First-principles data

[DFT (r2SCAN)] V2CrFe (P4/mmm): shear modulus G = 96.2 GPa, Young's modulus of elasticity = 225 GPa, Poisson ratio (ν) = 0.17, density ρ = 6.87 g/cc, bulk modulus −V(∂P/∂V) = 114 GPa, Ranganathan–Ostoja-Starzewski anisotropy index = 0.16
[DFT (r2SCAN)] SnPd4La2Si3 (P-4m2, #115): shear modulus G = 42.8 GPa, Young's modulus of elasticity = 115 GPa, Poisson ratio (ν) = 0.34, density ρ = 7.75 g/cc, bulk modulus −V(∂P/∂V) = 120 GPa, Ranganathan–Ostoja-Starzewski anisotropy index = 0.64
[DFT (r2SCAN)] Co3Fe4 (C2/m, #12): shear modulus G = 109 GPa, Young's modulus of elasticity = 276 GPa, Poisson ratio (ν) = 0.26, density ρ = 8.30 g/cc, bulk modulus −V(∂P/∂V) = 196 GPa, Ranganathan–Ostoja-Starzewski anisotropy index = 0.62
[DFT (r2SCAN)] MnNbSi (Pnma, #62): shear modulus G = 123 GPa, Young's modulus of elasticity = 301 GPa, Poisson ratio (ν) = 0.23, density ρ = 6.90 g/cc, bulk modulus −V(∂P/∂V) = 185 GPa, Ranganathan–Ostoja-Starzewski anisotropy index = 0.49
[DFT (r2SCAN)] Ba2CuO6H6 (P21/c, #14): shear modulus G = 25.0 GPa, Young's modulus of elasticity = 64.6 GPa, Poisson ratio (ν) = 0.29, density ρ = 4.50 g/cc, bulk modulus −V(∂P/∂V) = 50.6 GPa, Ranganathan–Ostoja-Starzewski anisotropy index = 0.50
[DFT (r2SCAN)] Zn3Ru2Y2 (C2/m, #12): shear modulus G = 31.1 GPa, Young's modulus of elasticity = 84.6 GPa, Poisson ratio (ν) = 0.36, density ρ = 7.29 g/cc, bulk modulus −V(∂P/∂V) = 101 GPa, Ranganathan–Ostoja-Starzewski anisotropy index = 0.74
[DFT (r2SCAN)] Ag2Ca4Ge (R-3m, #166): shear modulus G = 20.8 GPa, Young's modulus of elasticity = 51.9 GPa, Poisson ratio (ν) = 0.25, density ρ = 3.86 g/cc, bulk modulus −V(∂P/∂V) = 34.4 GPa, Ranganathan–Ostoja-Starzewski anisotropy index = 0.13
[DFT (r2SCAN)] MnRh2Al3 (P4/mmm): shear modulus G = 99.7 GPa, Young's modulus of elasticity = 247 GPa, Poisson ratio (ν) = 0.24, density ρ = 7.08 g/cc, bulk modulus −V(∂P/∂V) = 154 GPa, Ranganathan–Ostoja-Starzewski anisotropy index = 0.70
[DFT (r2SCAN)] Ag2ScInS4 (I-4): shear modulus G = 11.7 GPa, Young's modulus of elasticity = 33.0 GPa, Poisson ratio (ν) = 0.41, density ρ = 4.29 g/cc, bulk modulus −V(∂P/∂V) = 59.1 GPa, Ranganathan–Ostoja-Starzewski anisotropy index = 0.93
[DFT (r2SCAN)] MnNbGe (P-62m, #189): shear modulus G = 90.3 GPa, Young's modulus of elasticity = 226 GPa, Poisson ratio (ν) = 0.25, density ρ = 7.93 g/cc, bulk modulus −V(∂P/∂V) = 153 GPa, Ranganathan–Ostoja-Starzewski anisotropy index = 0.43
[r2SCAN+rVV10] MnN2S2 (P-1, #2): shear modulus G = 12.3 GPa, Young's modulus of elasticity = 30.7 GPa, Poisson ratio (ν) = 0.25, density ρ = 2.63 g/cc, bulk modulus −V(∂P/∂V) = 13.2 GPa, Ranganathan–Ostoja-Starzewski anisotropy index = 15
[DFT (r2SCAN)] benitoite-type MgKP3O9: shear modulus G = 39.7 GPa, Young's modulus of elasticity = 98.6 GPa, Poisson ratio (ν) = 0.24, density ρ = 2.67 g/cc, bulk modulus −V(∂P/∂V) = 63.7 GPa, Ranganathan–Ostoja-Starzewski anisotropy index = 0.08
[DFT (r2SCAN)] Zr2Pd4Pt3 (C2/m): shear modulus G = 72.4 GPa, Young's modulus of elasticity = 194 GPa, Poisson ratio (ν) = 0.34, density ρ = 13.6 g/cc, bulk modulus −V(∂P/∂V) = 200 GPa, Ranganathan–Ostoja-Starzewski anisotropy index = 0.69
[DFT (r2SCAN)] ScY3 (Imm2, #44): shear modulus G = 28.6 GPa, Young's modulus of elasticity = 70.3 GPa, Poisson ratio (ν) = 0.23, density ρ = 4.11 g/cc, bulk modulus −V(∂P/∂V) = 43.1 GPa, Ranganathan–Ostoja-Starzewski anisotropy index = 0.07
[DFT (r2SCAN)] Y3IrAg2 (Cmmm): shear modulus G = 32.4 GPa, Young's modulus of elasticity = 86.5 GPa, Poisson ratio (ν) = 0.33, density ρ = 8.33 g/cc, bulk modulus −V(∂P/∂V) = 87.1 GPa, Ranganathan–Ostoja-Starzewski anisotropy index = 0.11
[r2SCAN+U] NiLa2GeO6 (P21/c, #14): shear modulus G = 81.5 GPa, Young's modulus of elasticity = 210 GPa, Poisson ratio (ν) = 0.29, density ρ = 7.11 g/cc, bulk modulus −V(∂P/∂V) = 167 GPa, Ranganathan–Ostoja-Starzewski anisotropy index = 0.08
[DFT (r2SCAN)] SnCs (I41/acd, #142): shear modulus G = 6.8 GPa, Young's modulus of elasticity = 17.1 GPa, Poisson ratio (ν) = 0.26, density ρ = 4.44 g/cc, bulk modulus −V(∂P/∂V) = 11.9 GPa, Ranganathan–Ostoja-Starzewski anisotropy index = 0.18
[DFT (r2SCAN)] Pd5Mg4Ca (P4/mmm, #123): shear modulus G = 22.0 GPa, Young's modulus of elasticity = 61.2 GPa, Poisson ratio (ν) = 0.39, density ρ = 6.63 g/cc, bulk modulus −V(∂P/∂V) = 90.9 GPa, Ranganathan–Ostoja-Starzewski anisotropy index = 10
[DFT (r2SCAN)] Pt2Tl2O7 pyrochlore: shear modulus G = 93.4 GPa, Young's modulus of elasticity = 242 GPa, Poisson ratio (ν) = 0.30, density ρ = 11.4 g/cc, bulk modulus −V(∂P/∂V) = 199 GPa, Ranganathan–Ostoja-Starzewski anisotropy index = 0.00
[r2SCAN+rVV10] SrCa2GaN (P4/mmm): shear modulus G = 35.5 GPa, Young's modulus of elasticity = 86.4 GPa, Poisson ratio (ν) = 0.22, density ρ = 3.42 g/cc, bulk modulus −V(∂P/∂V) = 50.4 GPa, Ranganathan–Ostoja-Starzewski anisotropy index = 0.09
[DFT (r2SCAN)] Mo2GaLiO8 (P-1, #2): shear modulus G = 31.6 GPa, Young's modulus of elasticity = 80.8 GPa, Poisson ratio (ν) = 0.28, density ρ = 4.21 g/cc, bulk modulus −V(∂P/∂V) = 47.5 GPa, Ranganathan–Ostoja-Starzewski anisotropy index = 2.2; vs expt.: Mo2GaLiO8 (phase not stated): density 4.13 g/cm³ (single crystal)
[DFT (r2SCAN)] CaPd6As4 (P-6m2): shear modulus G = 29.2 GPa, Young's modulus of elasticity = 81.7 GPa, Poisson ratio (ν) = 0.40, density ρ = 8.74 g/cc, bulk modulus −V(∂P/∂V) = 131 GPa, Ranganathan–Ostoja-Starzewski anisotropy index = 0.05
[DFT (r2SCAN)] AgRhCa2N (P4/mmm, #123): shear modulus G = 43.7 GPa, Young's modulus of elasticity = 111 GPa, Poisson ratio (ν) = 0.27, density ρ = 5.29 g/cc, bulk modulus −V(∂P/∂V) = 72.9 GPa, Ranganathan–Ostoja-Starzewski anisotropy index = 1.6
[DFT (r2SCAN)] Mo2LiSbO8 (C2/c, #15): shear modulus G = 44.3 GPa, Young's modulus of elasticity = 108 GPa, Poisson ratio (ν) = 0.22, density ρ = 5.09 g/cc, bulk modulus −V(∂P/∂V) = 65.3 GPa, Ranganathan–Ostoja-Starzewski anisotropy index = 0.16